First-principles data

With r²SCAN+rVV10, we obtain for a free-standing (001) film of 6 cation layers cut from polar orthorhombic (Pca21) ZrO2 (polar axis c, with 2 HCl taken up on each face per 27 Å² cell, faces named by its polarization as cut) (remark: not checked against measurements) an energy of the parent bulk crystal relative to the bulk monoclinic (P21/c) phase of 34.8 meV per cation. With PBEsol on r²SCAN+rVV10 geometries, we obtain for an unsupported 8-cation-layer (011) slab cleaved from ferroelectric o-HfO2 (Pca21) (bulk P along [001], H2O surface density of 4 per 37 Å² on each of the two faces) (remark: not checked against measurements) an energy of the parent bulk crystal relative to the bulk monoclinic (P21/c) phase of 60.0 meV per cation. With LDA on r²SCAN+rVV10 geometries, we obtain for a slab model of the monoclinic Hf0.5Zr0.5O2 (001) surface (P21/c, free-standing, 2 cation layers) (clean slab, Hf planes alternating with Zr planes, in-plane lattice optimized, areas referred to the as-cut slab) (remark: not checked against measurements) an energy of the parent bulk crystal relative to the bulk monoclinic (P21/c) phase of 0.3 meV per cation.